Calculated properties

r2SCAN meta-GGA run on tetragonal YbSe2 (space group P4/nmm) finished: elastic constant (C11) = 118 GPa, elastic constant (C12) = 81.0 GPa, elastic constant (C13) = 31.0 GPa, elastic constant (C33) = 95.1 GPa, elastic constant (C44) = 21.0 GPa, elastic constant (C66) = 58.2 GPa
r2SCAN meta-GGA run on tetragonal MnNi6Ga (space group P4/mmm) finished: site moments (Mn) = 3.53 μB, site moments (Ga) = -0.04 μB